[r²SCAN] amorphous In-Ga-Zn oxide (In:Ga:Zn = 3:1:2), Ga atom (bonded to 4 O; 3.70 Å from the defect) at an O vacancy holding one H (charge +1; as H on metal; the missing O was bonded to 3 In and 1 Zn; nearest metals Zn at 1.8 Å, In at 2.1 Å, In at 2.5 Å, In at 2.6 Å and Zn at 3.6 Å) (remark: not checked against measurements; a learned potential made the glass; without the cell's charged background, about 0.2 eV higher per unit of positive charge; with the core hole its sign may differ): initial-state Ga 1s binding-energy shift (relative to its element's mean in the defect-free film) = 0.11 eV, initial-state Ga 1s binding-energy shift (relative to the same atom without the defect) = 0.16 eV
[r²SCAN] amorphous oxide with a metal composition of In:Ga:Zn = 2:3:1, Ga atom (bonded to 4 O; 3.40 Å from the defect) at interstitial H (charge +1; as a hydroxyl; nearest metals Ga at 2.4 Å, Ga at 2.5 Å, Ga at 2.8 Å, Ga at 2.8 Å and In at 3.2 Å) (remark: not checked against measurements; a learned potential made the glass; without the cell's charged background, about 0.2 eV higher per unit of positive charge; with the core hole its sign may differ): initial-state Ga 1s binding-energy shift (relative to its element's mean in the defect-free film) = 0.56 eV, initial-state Ga 1s binding-energy shift (relative to the same atom without the defect) = 0.07 eV
[r²SCAN] amorphous oxide with a metal composition of In:Ga:Zn = 1:3:2, Ga atom (bonded to 4 O; 3.16 Å from the defect) at an O vacancy (charge +2; the missing O was bonded to 2 Ga and 1 Zn; nearest metals Ga at 2.3 Å, Zn at 2.7 Å, Ga at 3.2 Å, Ga at 3.4 Å and Zn at 3.5 Å) (remark: not checked against measurements; a learned potential made the glass; without the cell's charged background, about 0.2 eV higher per unit of positive charge; with the core hole its sign may differ): initial-state Ga 1s binding-energy shift (relative to its element's mean in the defect-free film) = 0.26 eV, initial-state Ga 1s binding-energy shift (relative to the same atom without the defect) = 0.65 eV
[r²SCAN] amorphous In-Ga-Zn oxide (In:Ga:Zn = 1:3:6), Ga atom (bonded to 4 O; 3.17 Å from the defect) at an O vacancy (charge +2; the missing O was bonded to 1 In and 2 Zn; nearest metals In at 2.3 Å, Zn at 2.6 Å, Zn at 2.9 Å, Zn at 2.9 Å and Zn at 3.1 Å) (remark: not checked against measurements; a learned potential made the glass; without the cell's charged background, about 0.2 eV higher per unit of positive charge; with the core hole its sign may differ): initial-state Ga 1s binding-energy shift (relative to its element's mean in the defect-free film) = -0.23 eV, initial-state Ga 1s binding-energy shift (relative to the same atom without the defect) = 0.05 eV
[r²SCAN] amorphous In-Ga oxide (In:Ga = 1:5), Ga atom (neighbours O at 1.86, 1.86, 1.96, 2.01 and 2.02 Å; nearest metal Ga at 2.81 Å; 2.97 Å from the defect) at interstitial H (charge +1; as a hydroxyl; nearest metals Ga at 2.4 Å, Ga at 2.5 Å, In at 2.7 Å, Ga at 2.8 Å and Ga at 3.0 Å) (remark: not checked against measurements; a learned potential made the glass; without the cell's charged background, about 0.2 eV higher per unit of positive charge; with the core hole its sign may differ): initial-state Ga 1s binding-energy shift (relative to its element's mean in the defect-free film) = -0.15 eV, initial-state Ga 1s binding-energy shift (relative to the same atom without the defect) = 0.40 eV
[r²SCAN] low-density a-InGaZnO4 model with ρ = 4.75 g·cm⁻³, Ga atom (bonded to 4 O; 3.75 Å from the defect) at interstitial H (charge +1; as a hydroxyl; nearest metals Zn at 2.4 Å, In at 2.5 Å, Zn at 2.6 Å, Ga at 3.3 Å and Ga at 3.7 Å) (remark: not checked against measurements; a learned potential made the glass; without the cell's charged background, about 0.2 eV higher per unit of positive charge; with the core hole its sign may differ): initial-state Ga 1s binding-energy shift (relative to its element's mean in the defect-free film) = 0.02 eV, initial-state Ga 1s binding-energy shift (relative to the same atom without the defect) = 0.07 eV
[r²SCAN] a-Ga2O3, Ga atom (bonded to 4 O; 3.84 Å from the defect) at an O vacancy (charge +2; the missing O was bonded to 3 Ga; nearest metals Ga at 2.1 Å, Ga at 2.4 Å, Ga at 3.0 Å, Ga at 3.2 Å and Ga at 3.5 Å) (remark: not checked against measurements; a learned potential made the glass; the structure isn't a minimum in HSE06; includes a lasting rearrangement of the glass; without the cell's charged background, about 0.2 eV higher per unit of positive charge; with the core hole its sign may differ): initial-state Ga 1s binding-energy shift (relative to its element's mean in the defect-free film) = 0.20 eV, initial-state Ga 1s binding-energy shift (relative to the same atom without the defect) = 0.30 eV
[r²SCAN] amorphous oxide with a metal composition of In:Ga:Zn = 1:1:4, Ga atom (bonded to 4 O; 3.95 Å from the defect) at interstitial H (charge -1; as a hydroxyl; nearest metals Ga at 2.5 Å, Zn at 2.6 Å, Zn at 2.6 Å, In at 2.6 Å and Zn at 2.7 Å) (remark: not checked against measurements; a learned potential made the glass; it may ionize in a larger cell; metals trap two of the electrons, and in HSE06 such forms are almost never as stable as charge +1; without the cell's charged background, about 0.2 eV higher per unit of positive charge; with the core hole its sign may differ): initial-state Ga 1s binding-energy shift (relative to its element's mean in the defect-free film) = -0.21 eV, initial-state Ga 1s binding-energy shift (relative to the same atom without the defect) = -0.10 eV
[r²SCAN] amorphous oxide with a metal composition of In:Ga:Zn = 2:2:1, Ga atom (bonded to 4 O; 3.73 Å from the defect) at interstitial H (charge -1; as H on metal; nearest metals In at 1.8 Å, Ga at 2.7 Å, In at 2.9 Å, Ga at 3.3 Å and Ga at 3.7 Å) (remark: not checked against measurements; a learned potential made the glass; usually not the lowest form at this charge; includes a lasting rearrangement of the glass; without the cell's charged background, about 0.2 eV higher per unit of positive charge; with the core hole its sign may differ): initial-state Ga 1s binding-energy shift (relative to its element's mean in the defect-free film) = -0.12 eV, initial-state Ga 1s binding-energy shift (relative to the same atom without the defect) = 0.10 eV
[r²SCAN] amorphous In-Ga oxide (In:Ga = 2:1), Ga atom (bonded to 4 O; 3.95 Å from the defect) at an O vacancy (charge 0; the missing O was bonded to 3 In and 1 Ga; nearest metals In at 1.7 Å, In at 2.0 Å, Ga at 2.2 Å, In at 2.7 Å and Ga at 3.3 Å) (remark: not checked against measurements; a learned potential made the glass; includes a lasting rearrangement of the glass; with the core hole its sign may differ): initial-state Ga 1s binding-energy shift (relative to its element's mean in the defect-free film) = 0.16 eV, initial-state Ga 1s binding-energy shift (relative to the same atom without the defect) = -0.08 eV
[r²SCAN] a-InGaO (In:Ga = 1:1), Ga atom (bonded to 4 O; 3.15 Å from the defect) at an O vacancy holding one H (charge +1; as H on metal; the missing O was bonded to 3 In; nearest metals In at 2.0 Å, In at 2.1 Å, In at 2.5 Å, Ga at 3.2 Å and In at 3.5 Å) (remark: not checked against measurements; a learned potential made the glass; without the cell's charged background, about 0.2 eV higher per unit of positive charge; with the core hole its sign may differ): initial-state Ga 1s binding-energy shift (relative to its element's mean in the defect-free film) = 0.32 eV, initial-state Ga 1s binding-energy shift (relative to the same atom without the defect) = 0.07 eV
[r²SCAN] a-GaZnO (Ga:Zn = 5:1), Ga atom (neighbours O at 1.87, 1.89, 1.92, 2.05 and 2.18 Å; nearest metal Zn at 3.08 Å; 2.62 Å from the defect) at interstitial H (charge +1; as a hydroxyl; nearest metals Ga at 2.4 Å, Zn at 2.4 Å, Ga at 2.6 Å, Ga at 3.1 Å and Ga at 3.2 Å) (remark: not checked against measurements; a learned potential made the glass; without the cell's charged background, about 0.2 eV higher per unit of positive charge; with the core hole its sign may differ): initial-state Ga 1s binding-energy shift (relative to its element's mean in the defect-free film) = 0.50 eV, initial-state Ga 1s binding-energy shift (relative to the same atom without the defect) = 0.79 eV